| Crystal | Symmetry | Case | Theory | Result |
|---|---|---|---|---|
| Zn3BeTe4 | R3m | +6.75% shear strain between [1-100] and [0001] | GGA-PBEsol | lowest zone-center optical phonon frequency (negative if imaginary) 33.66 cm⁻¹; relative permittivity εr (electronic contribution, averaged over directions) 8.680; mean long-wavelength refractive index 2.946 |
| Sb6GaP3As4 | R3m | on the lattice of In6GaP3As4 | PET-OMat-S (machine-learned potential) | lowest zone-center optical phonon frequency (negative if imaginary) -32.86 cm⁻¹ |
| Ba2AsCl | P4/mmm | - | GGA-PBEsol | lowest zone-center optical phonon frequency (negative if imaginary) 33.99 cm⁻¹ |
| BaGa3Si | I4mm | - | PET-MAD-S 1.6 (machine-learned potential) | lowest zone-center optical phonon frequency (negative if imaginary) 90.98 cm⁻¹ |
| cobalt digermanide | Cmce | -0.75% biaxial strain in the (001) plane | PET-OMat-S (machine-learned potential) | lowest zone-center optical phonon frequency (negative if imaginary) 108.9 cm⁻¹ |
| chalcopyrite AgGaS2 | I-42d | -1.5% uniaxial strain along [001] | GGA-PBEsol | lowest zone-center optical phonon frequency (negative if imaginary) 33.23 cm⁻¹ |
| Mg2SiGeO6 | C2/m | - | GGA-PBEsol | lowest zone-center optical phonon frequency (negative if imaginary) 151.7 cm⁻¹; relative permittivity εr (electronic contribution, averaged over directions) 3.715; mean long-wavelength refractive index 1.927 |
| strontium hexafluorogermanate | R-3m | - | r²SCAN | lowest zone-center optical phonon frequency (negative if imaginary) -42.15 cm⁻¹ |
| GaCuNaBO4 | I-4 | on the lattice of CuAgGaBO4 | r²SCAN | lowest zone-center optical phonon frequency (negative if imaginary) 51.73 cm⁻¹ |
| Y5SbP4 | Immm | +6.75% shear strain between [010] and [001] | SevenNet-0 (machine-learned potential) | lowest zone-center optical phonon frequency (negative if imaginary) 56.47 cm⁻¹ |
| Ca4Cu4SbAs3 | I4mm | at 10 GPa | PET-OMat-S (machine-learned potential) | lowest zone-center optical phonon frequency (negative if imaginary) 70.20 cm⁻¹ |
| antiperovskite Sr3SnO | Pm-3m | - | GGA-PBEsol | lowest zone-center optical phonon frequency (negative if imaginary) 85.85 cm⁻¹ |